Simulation summary

Sr2W2N5 (space group C2/m), (001) surface by r2SCAN meta-GGA => WF 1.96 eV
hexagonal ZrTiAl(10-12) slab (space group P6_3/mmc) by r2SCAN meta-GGA => WF 3.92 eV
antiperovskite Nd3PbN(211) slab (space group Pm-3m) by r2SCAN meta-GGA => WF 2.58 eV
cubic Ni5S8(100) slab (space group F-43m), no spin by DFT (PBEsol) => WF 5.38 eV
hexagonal CrSi2(0001) slab, no spin by r2SCAN meta-GGA => WF 4.17 eV; vs measured: CrSi2 (P6222): work function 3.78 eV
Ti2WGa (space group P4/mmm), (110) surface by r2SCAN meta-GGA => WF 4.70 eV
trigonal Pd6S(11-23) slab (space group P-31c) by r2SCAN meta-GGA => WF 4.95 eV
ZrTi2S (space group Cmcm), (010) surface by r2SCAN meta-GGA => WF 3.91 eV
tetragonal Hf2Zr8MnSb5(100) slab (space group I422) by r2SCAN meta-GGA => WF 3.84 eV
orthorhombic Y4TeS2(130) slab (space group Cmcm) by r2SCAN+rVV10 => WF 2.84 eV
alpha-ZrSb2(120) slab by r2SCAN meta-GGA => WF 4.31 eV
triclinic Fe3Al2Si3(010) slab (space group P-1), no spin by r2SCAN+rVV10 => WF 4.84 eV
hexagonal LuRu3B2(21-31) slab (space group P6/mmm) by r2SCAN meta-GGA => WF 4.21 eV
monoclinic Y8C3O2(221) slab (space group C2/m) by r2SCAN+rVV10 => WF 2.65 eV
monoclinic La2Al7(20-1) slab (space group C2/m) by r2SCAN meta-GGA => WF 3.84 eV
hexagonal Zr4Re3(10-12) slab (space group P6/mmm) by r2SCAN meta-GGA => WF 3.91 eV